DFT results

PBEsol predicts that ordered Cd0.25Hg0.25Zn0.5Se in R3m has an elastic constant C44 of 17.09 GPa, a VRH Poisson's ratio of 0.346, a longitudinal sound speed in the polycrystalline material of 3.638 km s⁻¹, a S-wave velocity of the polycrystalline material of 1.766 km s⁻¹ and an elastic-constant Debye temperature TD of 201.1 K.

WC predicts that ordered PbSe0.5Te0.5 in Pmmn (remark: doubtful: it includes the strain energy of another functional's geometry) has a formation energy of -0.44 eV atom⁻¹.

PBEsol predicts that Al4PNSb2 in Amm2 has a formation energy of -0.22 eV atom⁻¹.

PBEsol gives ScMn2Si2 in I4/mmm (on the lattice of ErMn2Si2) a magnetization M of 0.70 μB per atom.

PET-OMat-S (machine-learned potential) predicts that Cd3Pt2 in P-3m1 (remark: without LO-TO splitting) has a highest-frequency Γ mode without LO–TO splitting of 169 cm-1.

r²SCAN predicts that Sc3In3Al2N8 in P2/m has a formation energy of -1.03 eV atom⁻¹.

PBEsol predicts that Li3Cl2At in Imm2 (-2.4% equibiaxial strain in (001)) has a strain energy Es of 1.299 meV atom⁻¹ and a mean in-plane stress σ∥ (positive = tensile) of -0.375 GPa.

r²SCAN gives ThAg2Cs2S4 in C2/m a total (electronic + ionic) dielectric constant of 11.2.